Computed values

When a germanium vacancy close to the Ge(001)/GeO2 interface (0.9 Å into the Ge from interface 1, at a site bonded to 2 Ge + 2 O) is calculated with r2SCAN meta-GGA (remark: one site in one model; one charge is only metastable; the defect moves or rebonds away from this site; includes a wider rearrangement of the stack; not converged with the cell's size; the same calculation in HSE06 missed its lab check), the 0/-2 trap level above the germanium valence band edge is 0.41 eV, the -2/-4 trap level above the germanium valence band edge is 0.61 eV and the -3/-4 trap level above the germanium valence band edge is 0.60 eV.
We ran r2SCAN meta-GGA on H_i close to the Ge(001)–SiO2 boundary (d = 1.0 Å from interface 2 into a-SiO2, bonding: 1 O (q = +1), 1 Ge (q = -1)) (remark: one site in one model; one charge is only metastable; its rebonding leaves an atom further out short of a bond; its depth differs with its charge; the same calculation in HSE06 missed its lab check) and found that its +1/-1 trap level above the germanium valence band edge is 0.32 eV.